DFT results

formula; space group; system; lab value; functional; remark; result
tetragonal InAl₅; P4/mmm; (110)-oriented surface, 4.2 Å thick; -; DFT-LDA; -; work function 4.48 eV
hexagonal vanadium diselenide (VSe₂); P6₃/mmc; Va_Se× (site 2 of 2), supercell size: 36 atoms; -; HISS; doubtful: the cells may differ in a second way, such as a distortion that only some of them made, so their differences needn't come from the stated change; net spin moment of the cell 14.5 μB
monoclinic ordered Cd₀.₈Zn₀.₂S₀.₆Se₀.₄; Cm; (010)-oriented surface, 6.2 Å thick; -; r2SCAN meta-GGA; -; surface energy 0.44 J/m2
Mg3Y3PtPd2; P31m; -; -; LAK; -; density of states within about 0.4 eV of the Fermi level 0.670 states/eV per atom
trigonal Ru₂Co₃Ni; P3m1; (112̄0)-oriented surface, 3.9 Å thick; -; DFT (PBEsol); -; "mean distance to the nearest neighbour 2.329 Å; distance between the film's outermost nuclei 2.476 Å; shortest distance between two atoms 2.223 Å"
Sr5O4; I4/m; Ba substituting for Sr (5-fold site), 1 in 20; -; r²SCAN-L; -; "calculated widest gap near the Fermi level 1.714 eV; calculated gap between filled and empty levels 0.029 eV"
wadsleyite (magnesium orthosilicate); Imma; Pb_Si, 1 out of 8; undoped Mg2SiO4 (forsterite, Pnma): band gap 8.7 eV (300 K, normal-incidence specular reflectance); DFT (PBEsol); doubtful; calculated widest gap near the Fermi level 2.280 eV
orthorhombic Ag₅AuSn₂; Amm2; -; -; PET-OMat-S (machine-learned potential); -; highest zone-centre vibration of the computed cell 149.3 cm⁻¹
beta-silicon carbide; -; Au_Si, 1 out of 27; -; r2SCAN meta-GGA; -; substitution energy 6.35 eV
tetragonal ordered YSc₁.₅In₁.₅N₄; P4̄m2; Y_In× (site 1 of 3), 32-atom supercell, referenced to the pure elements; -; HSE06 hybrid DFT; -; defect formation energy -4.31 eV
antimony selenide (Sb₂Se₃); -; S_Se (site 1 of 2) in a sheet, 1 out of 18; -; HISS; -; "calculated widest gap near the Fermi level 1.944 eV; calculated gap between filled and empty levels 1.944 eV"
trigonal HfZr₂SnSe₈; P3̄m1; Nb_Hf, 1 out of 4; -; rVV10; -; calculated gap between filled and empty levels 0.000 eV
monoclinic AgInSTe; Cc; -; -; DFT (PBEsol); -; lowest optical phonon at the zone centre (negative if imaginary) 31.32 cm⁻¹
MgTi2C; R-3m; (11-20) surface, 4.6 Å film; -; r²SCAN+D3(BJ); -; density of states within about 0.2 eV of the Fermi level 1.053 states/eV per atom
GeHfO3; R3m; Zr substituting for Hf, 1 in 9; -; B3LYP; -; "calculated widest gap near the Fermi level 5.242 eV; calculated gap between filled and empty levels 5.242 eV"
LaMn2GeSi; I4mm; (100) surface, 4.0 Å film; -; HSE06 hybrid DFT; doubtful; work function 3.43 eV
tetragonal PdCuAsO; P4/nmm; As_Cu×, supercell size: 32 atoms; -; WC; -; density of states within about 0.4 eV of the Fermi level 0.569 states/eV per atom
Y2Cu2GeSn; P3m1; (11-20) surface, 6.5 Å film; -; HISS; doubtful: it includes the strain energy of another functional's geometry; surface energy 1.49 J/m2
orthorhombic HfSnS₄; Pmc2₁; two-dimensional (2D) nanosheet, number of layers: 1; -; HSE06+D3; -; electron affinity 6.01 eV
AuInTe2; P21; (100) surface, 6.8 Å film; -; DFT (PBEsol); -; "mean distance to the nearest neighbour 2.662 Å; distance between the film's outermost nuclei 4.284 Å; shortest distance between two atoms 2.604 Å"
MoWCoNi2Si4; Cm; -; -; PET-OMat-S (machine-learned potential); -; "shear modulus (Hill average) 52.43 GPa; Young's modulus (Hill average) 143.0 GPa; highest zone-centre vibration of the computed cell 363.0 cm⁻¹; energy of mixing from W2CoNi2Si4 and Mo2CoNi2Si4 in the Imm2 structure 0.841 meV/atom; Poisson's ratio (Hill average) 0.364; longitudinal speed of sound in a polycrystal 5.757 km/s"
hexagonal Nb₄B₂SnS; P6̄m2; -; -; DFT (PBEsol); -; bulk modulus 181 GPa
monoclinic In₄HgTe₃; P2/c; (110)-oriented surface, 11.1 Å thick; -; BEEF-vdW; -; calculated band gap 0.00 eV
Sn2GeSi4C3; Cm; -; -; vdW-DF-cx; -; density of states within about 0.4 eV of the Fermi level 0.183 states/eV per atom